## zinc-blende SiGe (space group F-43m, #216), Mn replacing Si, an ordered alloy, charge -1, spin 2, about Cs symmetry, nucleus: Si with 4 Ge at 2.36 to 2.41 Å, 3.99 Å from the atom with the most spin, mean of 2 alike
DD-PBE0 on HSE06 geometries results
remark: may be spin-contaminated; the isotropic part lacks core polarization
isotropic part of the ²⁹Si hyperfine tensor: -6.39 MHz
²⁹Si anisotropic HFCC A_aniso (A∥ = A_iso + 2A_aniso): -0.61 MHz

## the reaction MoCl4* + SiI3* → MoCl3* + SiClI3* on Si-terminated Mo5Si3(110)
r2SCAN+rVV10//rev-vdW-DF2 results
remark: the same calculation in rev-vdW-DF2 missed its lab check; a bond is so stretched that an adsorbate may be little more than its pieces; close to its periodic image, so may depend on the cell's size; the barrier may be far too high, as the path may not begin at the reactant's lowest pose; the path may not begin at the reactant's pose; only an estimate, as no saddle converged; further bonds break past the saddle
E_a relative to separately adsorbed reactants: 2.33 eV

## amorphous In-Ga-Zn oxide (In:Ga:Zn = 1:1:2), Zn atom (with a share of the trapped electrons; neighbours O at 1.96, 2.01 and 2.10 Å; nearest metal In at 2.75 Å; 1.94 Å from the defect) at an O vacancy with one H 4.3 Å away (charge -1; as H on metal; the missing O was bonded to 2 In and 2 Zn; the metals nearest to the vacant site are In at 1.7 Å, Zn at 1.9 Å, Zn at 2.0 Å, Zn at 2.6 Å and Zn at 3.3 Å)
r²SCAN results
remark: not checked against measurements; a learned potential made the glass; it may ionize in a larger cell; metals trap two of the electrons, and in HSE06 such forms are almost never as stable as charge +1; includes a lasting rearrangement of the glass; without the cell's charged background, about 0.2 eV higher per unit of positive charge; with the core hole its sign may differ
initial-state contribution to the Zn 1s binding energy shift from the average over Zn atoms in the defect-free film: 0.66 eV
initial-state Zn 1s core-level shift (CLS) from the same atom's binding energy in the pristine structure: 0.50 eV

## amorphous In-Ga-Zn oxide (In:Ga:Zn = 1:3:2), hydroxyl's O at interstitial H (charge +1)
r2SCAN with a full core hole results
remark: such values missed their lab check; a learned potential made the glass; some sites include a lasting rearrangement of the glass
shift of the intensity-weighted mean energy of the oxygen K-edge absorption from the same atom's defect-free value, averaged across the 3 sites where the absorber is bound to 1 In and 1 Zn: 0.63 eV
shift of the intensity-weighted mean energy of the oxygen K-edge absorption from the same atom's defect-free value, averaged across the 5 sites where the absorber is bound to 1 In and 2 Zn: 0.87 eV

## amorphous indium-gallium oxide (1:1 In:Ga), O atom (bonded to 2 In and 1 Ga; 2.83 Å from the defect) at an O vacancy with one H 2.6 Å away (charge -1; as H on metal; the missing O was bonded to 2 In and 1 Ga; the metals nearest to the vacant site are Ga at 1.6 Å, In at 1.9 Å, In at 2.0 Å, Ga at 3.6 Å and In at 3.7 Å)
r²SCAN results
remark: not checked against measurements; a learned potential made the glass; metals trap two of the electrons, and in HSE06 such forms are almost never as stable as charge +1; without the cell's charged background, about 0.2 eV higher per unit of positive charge; with the core hole its sign may differ
initial-state contribution to the O 1s binding energy shift from the average over O atoms in the defect-free film: -0.28 eV
initial-state O 1s core-level shift (CLS) from the same atom's binding energy in the pristine structure: -0.11 eV

## Sb-substituted 2H-WS2 (P63/mmc, 1% of S replaced, N_Sb = 3.7×10²⁰ cm⁻³), bulk layered crystal, periodic array of neutral dopants, at the undoped r2SCAN+rVV10 lattice, no spin-orbit coupling
r2SCAN on r2SCAN+rVV10 geometries results
remark: not checked against measurements
number of mobile holes per impurity atom: 1

## zircon (ZrSiO4), P replacing Si, net spin 1 μB at charge 0 and 0 μB at charge -1, in a metastable form at charge 0
DD-r2SCAN results
remark: one charge is never the lowest (negative U); it has rearranged away from the named sites; a lower electronic state was found; one vibration describes it poorly; such barriers missed their lab check, and real ones can be far lower
classical barrier to electron trapping by the defect in charge state 0, from configuration-coordinate curves: 0.00 eV
Marcus electron-capture barrier, q = 0: 0.01 eV
classical hole trapping barrier from configuration-coordinate potential energy curves, defect charge -1 before capture: 2.33 eV
ΔE_b for h⁺ capture (Marcus), initial charge state -1: 0.73 eV

## zinc-blende GaAs (space group F-43m), Sb on Ga's site, net spin 0 μB at charge +2 and 1 μB at charge +1
HSE results
mass-weighted displacement ΔQ between charge states +2 and +1: 1.98 amu^½ Å
largest single-atom relaxation between charge states +2 and +1: 0.09 Å

## adsorbed CHCCCHCHO on Ir(100)
r2SCAN+rVV10//rev-vdW-DF2 results
remark: the same calculation in rev-vdW-DF2 missed its lab check
E_form (ref. CH4(g), H2O(g), H2(g)): 5.53 eV

## In2O3(111) (bixbyite, clean surface), surface O atom (bonded to 3 In, and to Ta of the adsorbate; 0.5 Å below the adsorbate-free surface's top heavy atom) beside reacted TaCl5 (split into Cl4Ta (on In and O) and Cl (on In)), coverage 0.56 per nm²
HSE06 ΔSCF on r2SCAN+rVV10 geometries results
remark: its lab check passed, but had no case like this; other products may be lower
O 1s binding energy (referenced to the vacuum level of the adsorbate-free surface, calibrated to one measured line): 535.76 eV
O 1s binding energy shift relative to the substrate peak: 0.86 eV

## wurtzite AlN (space group P63mc), Na on Al's site, charge 0, spin 1, about Cs symmetry, nucleus: Al with 4 N at 1.87 to 1.91 Å, 1.91 Å from the atom with the most spin, mean of 2 alike
PBEsol on HSE06 geometries results
remark: the isotropic part lacks core polarization
²⁷Al isotropic hyperfine coupling constant: -8.86 MHz
axial part b of the aluminum-27 hyperfine interaction (A∥ = A_iso + 2b): 0.39 MHz

## single layer of Al2O3 adopting an α-In2Se3-type lattice, relaxed from a polar start, fourfold metal below and sixfold above
PBEsol with spin-orbit coupling results
remark: not checked against measurements; another form is lower than the polar one
energy of the valence band top at K measured from the vacuum level above: -8.700 eV
energy of the conduction band bottom at the zone centre with the top-side vacuum level set to zero: -6.254 eV

## MgO, Au replacing Mg, net spin 0 μB at charge +3 and 1 μB at charge +2
HSE results
remark: such values missed their lab check
emission bandwidth at 0 K for electron capture by a center of charge +3: 0.82 eV

## pristine (001) facet of m-HfO2, surface O atom (bonded to 2 Hf, and to Al of the adsorbate; level with the adsorbate-free surface's top heavy atom) beside intact adsorbed AlEt3, coverage 0.95 per nm²
r2SCAN on r2SCAN+rVV10 geometries results
remark: the surface is metastable, as it has a lower form; at best metastable, as a reacted form is lower
Bader atomic charge q(O) in the electronic ground state: -1.45 e
Q_Bader of O (final state, incl. core-hole charge): -0.86 e

## AlHF on Al-terminated NiAl(100)
rev-vdW-DF2 results
nearest-neighbour distance from adsorbate Al to surface Al: 2.67 Å
shortest interfacial H–Al bond, adsorbate H to surface Al: 1.70 Å
aluminum–fluorine bond length in the adsorbate: 1.67 Å
aluminum–hydrogen bond length in the adsorbate: 1.80 Å

## amorphous indium gallium zinc oxide with an atomic ratio of In:Ga:Zn = 2:1:3, Ga atom (bonded to 4 O at 1.84 to 1.88 Å), defect-free, quenched sample 6
HSE06 on r2SCAN geometries results
remark: such values missed their lab check; a learned potential made the glass
⁷¹Ga C_Q: 9.0 MHz